| crystal | symmetry | functional | formation energy [eV/atom] |
|---|---|---|---|
| WMo2Ni2 | #107 | DFT-r2SCAN | 0.0 |